{"compound": "HfTa₅C₆", "space_group": "C2/m", "system": "neutral C self-interstitial, relative to the pure elements, supercell of 36 atoms", "method": "GGA-PBEsol", "formation energy [eV]": 5.02}
{"compound": "Co6ZrSi4", "space_group": "P-6m2", "system": "neutral Si vacancy (9-fold site), 33-atom cell, from the pure elements", "method": "GGA-PBEsol", "formation energy [eV]": 4.35}
{"compound": "Ba₃Ti₂SnO₉", "space_group": "Cmm2", "system": "neutral O self-interstitial, relative to the pure elements, supercell of 30 atoms", "method": "SevenNet-l3i5 (machine-learned potential)", "formation energy [eV]": 1.44}
{"compound": "HfNb₃V₂N₆", "space_group": "P3m1", "system": "neutral vacant vanadium site (site 1 of 2), relative to the pure elements, supercell of 48 atoms", "method": "HSE", "remark": "doubtful: it includes the strain energy of another functional's geometry", "formation energy [eV]": 3.67}
{"compound": "Mg₄CdZn₃O₈", "space_group": "P3m1", "system": "neutral antisite Zn on the Mg sublattice (site 4 of 4), relative to the pure elements, supercell of 48 atoms", "method": "r2SCAN+D3(BJ)", "formation energy [eV]": 2.49}
{"compound": "Chevrel phase CeMo₆Se₈", "system": "neutral antisite Mo on the Se sublattice (3-fold site), relative to the pure elements, supercell of 30 atoms", "method": "MS-PBEl", "remark": "doubtful: it includes the strain energy of another functional's geometry", "formation energy [eV]": 4.87}
{"compound": "Sn₈GeSi₇", "space_group": "P4̄", "system": "neutral Si self-interstitial, relative to the pure elements, supercell of 32 atoms", "method": "SCAN", "remark": "doubtful: it includes the strain energy of another functional's geometry", "formation energy [eV]": 3.10}
{"compound": "TaW6Mo", "space_group": "Cmmm", "system": "neutral Ta vacancy, 32-atom cell, from the pure elements", "method": "GGA-PBEsol", "formation energy [eV]": 4.27}